Calculated properties

Ag2HgSiS3Te in No. 8 / DFT (PBEsol) / E_f -0.26 eV per atom
SrThBr6 in No. 51, sheet, 1 ML / r2SCAN+rVV10 (remark: doubtful: it includes the strain energy of another functional's geometry) / E_f -2.31 eV per atom